Simulation summary

compound, symmetry, system, method, E_surf [J/m2]
Ac5AgS4, P4/mmm, (111) surface, r2SCAN+rVV10, 0.83